{"compound": "rhombohedral Cr2Se3", "space_group": "R-3", "system": "-3% biaxial strain in the (0001) plane", "method": "hybrid DFT (HSE06)", "total magnetic moment per atom [μB/atom]": 1.20}
{"compound": "Zr₃S₃Se₂Te", "space_group": "P3m1, #156", "system": "+0.8% (0001) biaxial strain", "method": "rev-vdW-DF2", "density of states within about 0.2 eV of the Fermi energy [states/eV per atom]": 0.212, "energy relative to the unstrained structure [meV per atom]": 1.251, "average of the two in-plane principal stresses (tension taken as positive) [GPa]": 1.016}
{"compound": "C₁₀H₄Br₂N₄S₄", "space_group": "P2₁/c, #14", "system": "at a pressure of 3 GPa", "method": "TASK", "calculated minimum vertical band gap [eV]": 1.562}
{"compound": "ordered In₀.₇₅Ga₀.₂₅Te", "system": "two-dimensional (2D) nanosheet, uniaxial Δa/a_0 = +1.5%, with a the shortest lattice vector", "method": "HSE06@PBE", "calculated band gap [eV]": 1.80}
{"compound": "Ni₂Pt₂CoFe", "space_group": "P6̄m2, #187", "system": "at a pressure of 6 GPa", "method": "DFT-PBEsol", "total magnetic moment per atom [μB/atom]": 1.13}
{"compound": "TaW4MoN6", "space_group": "P-6m2", "system": "-1.5% biaxial strain in the (11-20) plane", "method": "DFT (r2SCAN)", "density of states within about 0.4 eV of the Fermi energy [states/eV per atom]": 0.461, "energy relative to the unstrained structure [meV per atom]": 12.00, "average of the two in-plane principal stresses (tension taken as positive) [GPa]": -12.55}
{"compound": "R-niobia", "space_group": "C2/m, #12", "system": "+1.2% uniaxial strain parallel to [001]", "method": "DFT (LDA)", "hole effective mass (harmonic mean over directions) [m₀]": 1.958, "energy relative to the unstrained structure [meV per atom]": 1.466, "σ (uniaxial, tension positive) [GPa]": 2.966}
{"compound": "Sn₂Fe₃Nb₂", "space_group": "R3m, #160", "method": "DFT-PBEsol", "calculated minimum vertical band gap [eV]": 0.650}
{"compound": "ZrScP₂", "space_group": "R3̄m, #166", "method": "DFT-PBEsol", "stiffness matrix element C13 [GPa]": 90.26, "stiffness matrix element C33 [GPa]": 189.7, "stiffness matrix element C44 [GPa]": 103.9, "Poisson's ratio (Hill)": 0.247, "polycrystalline longitudinal sound velocity [km s⁻¹]": 7.016, "transverse acoustic velocity v_T in polycrystalline form [km s⁻¹]": 4.068}
{"compound": "GeI₃", "space_group": "R3̄, #148", "method": "HSE06+D3", "atomic volume [Å³/atom]": 46.6}
{"compound": "Mg₂In₂O₅", "space_group": "P3̄m1, #164", "method": "hybrid DFT (HSE06)", "calculated minimum vertical band gap [eV]": 3.576}
{"compound": "Ta2Ru4NiIr", "space_group": "P4/mmm", "method": "DFT-PBEsol", "E_form [eV per atom]": -0.32}
{"compound": "W₂Ni₂Si₃Ge", "space_group": "P4mm, #99", "method": "hybrid DFT (HSE06)", "minimum optical phonon frequency ω_min at the Γ point (imaginary modes negative) [cm⁻¹]": 10.60}
{"compound": "PdHf₂N", "space_group": "Cmcm, #63", "system": "+1% uniaxial strain parallel to [100]", "method": "DFT-PBEsol", "atomic volume [Å³/atom]": 14.7}
{"compound": "CoMg₃O₄", "space_group": "Cmmm, #65", "method": "MACE-MPA-0 (machine-learned potential)", "atomic volume [Å³/atom]": 9.8}
{"compound": "AgCuSnTe3", "space_group": "P21/m", "method": "DFT-PBEsol", "atomic volume [Å³/atom]": 25.3}